Simulation summary

1. Cu₂SiS₃ [Cmc2₁, No. 36], vanadium dopant on a Si site, 1 out of 6: TPSSh calculated HOMO-LUMO gap 0.910 eV, net μ_spin per cell 1 μ_B, highest spin moment of any atom 1.159 μ_B
2. BaSrSI₂ [P1, No. 1]: HSE06+D3 crystallographic density D_x 4.183 g/cm^3, mean nearest-neighbour (NN) spacing 3.178 angstrom, unit-cell parameter a 8.004 angstrom, unit-cell parameter b 8.006 angstrom, c-axis length 11.28 angstrom, mean nearest-neighbour (NN) distance of strontium for a coordination number of 6 3.182 angstrom
3. Fe5Ge3 [P63/mcm], Co substituting for Fe (8-fold site), 1 in 20: HSEsol density of electronic states g(E) within roughly 0.4 eV on either side of the Fermi level 0.338 states/eV per atom, spin polarization P close to the Fermi level -31.90 %, highest spin moment of any atom 3.094 μ_B
4. Cd5ZnSe2Te4 [P3m1], As substituting for Te (site 2 of 4), 1 in 16: r²SCAN (remark: doubtful) calculated width of the largest electronic gap close to E_F 0.611 eV
5. L12 DyAl₃: MS-B86bl density of electronic states g(E) within roughly 0.2 eV on either side of the Fermi level 1.732 states/eV per atom, Fermi-surface average of v_F 1.707 10⁵ m/s, spin polarization P close to the Fermi level -82.95 %, highest spin moment of any atom 4.560 μ_B
6. Si₈C₇Ge [F4̄3m, No. 216], neutral Ge-on-Si antisite (3-fold site), 64-atom supercell, elemental reference states: HSE06 (remark: doubtful: it includes the strain energy of another functional's geometry) formation enthalpy 1.2 eV
7. Co₃GaC [Pm3̄m, No. 221]: r²SCAN density of electronic states g(E) within roughly 0.4 eV on either side of the Fermi level 0.724 states/eV per atom
8. LiTlZnSe₂ [P3m1, No. 156], As dopant on a Se site (next to 1 Li and 3 Zn), 1 out of 12: LDA calculated width of the largest electronic gap close to E_F 0.537 eV, calculated HOMO-LUMO gap 0.000 eV
9. CsVF3 [Pm-3m], neutral F vacancy, 40-atom cell: LDA (remark: doubtful) net μ_spin per cell 0.204 μ_B, highest spin moment of any atom 2.942 μ_B
10. Y₂PdAuAl₄ [Amm2, No. 38], (010) facet, d_slab = 10.9 Å: PET-MAD-S 1.6 (machine-learned potential) surface energy 1.5 J m⁻²
11. purple plague (AuAl2) [Fm-3m], Sn substituting for Au, 1 in 16: HISS (remark: doubtful) density of electronic states g(E) within roughly 0.4 eV on either side of the Fermi level 0.251 states/eV per atom
12. Sn₄S₅ [I4/m, No. 87]: revTPSS density of electronic states g(E) within roughly 0.4 eV on either side of the Fermi level 0.400 states/eV per atom
13. D019 Co₃Pt [P6₃/mmc, No. 194], (0001) facet, d_slab = 6.1 Å: HSE06 calculated energy band gap 0.0 eV
14. CrIr₂, (001)-oriented film, approximately 8 Å in thickness, {0001}-oriented in the parent hexagonal frame, gold in place of the outermost iridium: SCAN+rVV10 density of electronic states g(E) within roughly 0.2 eV on either side of the Fermi level 0.793 states/eV per atom, spin polarization P close to the Fermi level 36.63 %, highest spin moment of any atom 3.244 μ_B
15. La₃IrPd₂Sn₃ [P6̄2m, No. 189], (101̄0) facet, d_slab = 13.1 Å: HSE06 density of electronic states g(E) within roughly 0.2 eV on either side of the Fermi level 0.314 states/eV per atom
16. Y₂Pd₃RhGe₄ [P4̄m2, No. 115], neutral vacancy on the Pd sublattice (4-fold site), 40-atom supercell, elemental reference states: optB88-vdW (remark: doubtful: it includes the strain energy of another functional's geometry) formation enthalpy 1.2 eV